Simulation summary

## RbPtP [P-6m2]
r2SCAN+rVV10 results
theoretical band gap: 0.00 eV

## tetragonal CsAuO [I4/mmm]
HSE06+D3 results
theoretical band gap: 2.42 eV

## tetragonal Na6CeO5 [I4mm]
hybrid DFT (HSE06) results
theoretical band gap: 4.14 eV

## orthorhombic BaCu2TiSe4 [Ama2]
HSEsol results
theoretical band gap: 1.81 eV

## triclinic KHgInO3 [P-1]
hybrid DFT (HSE06) results
theoretical band gap: 2.98 eV

## monoclinic Li3Ni4Al3O10 [Pm]
r2SCAN+U results
theoretical band gap: 1.52 eV

## monoclinic B2SeS2 [Cm]
r2SCAN+rVV10 results
theoretical band gap: 1.63 eV

## monoclinic CsGaO2 [C2/c]
hybrid DFT (HSE06) results
theoretical band gap: 4.70 eV

## tetragonal cesium tetrachloroaluminate [I-4]
DD-r2SCANH with spin-orbit coupling results
theoretical band gap: 9.11 eV

## trigonal SrBe2CrN4 [P31c]
hybrid DFT (HSE06) results
theoretical band gap: 1.94 eV

## cubic potassium hexabromoplatinate(IV) [Fm-3m]
HSE06 with spin-orbit coupling results
theoretical band gap: 1.94 eV

## monoclinic K2NaCoCl6 [C2/m]
r2SCAN+rVV10 results
theoretical band gap: 1.85 eV

## tetragonal Rb2Mg2AsP [P4mm]
hybrid DFT (HSE06) results
theoretical band gap: 2.10 eV

## orthorhombic RbY2CuSe4 [Cmcm]
DFT (r2SCAN) results
theoretical band gap: 1.12 eV

## orthorhombic PaCI [Pmmn]
hybrid DFT (HSE06) results
theoretical band gap: 2.11 eV

## KO2 [Immm]
hybrid DFT (HSE06) results
theoretical band gap: 2.36 eV

## KLaHf2O6 [I-42m]
hybrid DFT (HSE06) results
theoretical band gap: 5.64 eV

## tetragonal KNaBe2H6 [I4/mmm]
DFT (r2SCAN) results
theoretical band gap: 3.76 eV

## rhombohedral Na2Au3Pb [R-3m]
DFT (r2SCAN) results
theoretical band gap: 0.00 eV

## MnV2O7 [P21/c]
r2SCAN+U results
theoretical band gap: 2.05 eV

## hexagonal Zr5As3 [P6_3/mcm]
DFT (r2SCAN) results
theoretical band gap: 0.00 eV

## triclinic K2Ge4Se9 [P1]
hybrid DFT (HSE06) results
theoretical band gap: 1.97 eV

## hexagonal Na3Mn2Sn2 [P6/mmm]
DFT (r2SCAN) results
theoretical band gap: 0.00 eV

## triclinic Pb2PdCl6 [P-1]
hybrid DFT (HSE06) results
theoretical band gap: 2.73 eV

## tetragonal BaCaAs [I4/mmm]
hybrid DFT (HSE06) results
theoretical band gap: 0.00 eV

## monoclinic MoO2(SeO3) [Cc]
r2SCAN+U results
theoretical band gap: 1.96 eV

## orthorhombic SrMgSi [Pnma]
DD-RSH-CAM with spin-orbit coupling results
theoretical band gap: 0.26 eV

## Cs2PbF6 [P-3m1]
hybrid DFT (HSE06) results
theoretical band gap: 5.81 eV

## trigonal Mg2CdSb2 [P3m1]
hybrid DFT (HSE06) results
theoretical band gap: 0.13 eV

## orthorhombic LiTiCl3 [Fddd]
r2SCAN+U+rVV10 results
theoretical band gap: 2.17 eV

## orthorhombic RhNbO4 [Cmmm]
hybrid DFT (HSE06) results
theoretical band gap: 1.72 eV

## trigonal BiCmCl6 [P-3]
hybrid DFT (HSE06) results
theoretical band gap: 4.73 eV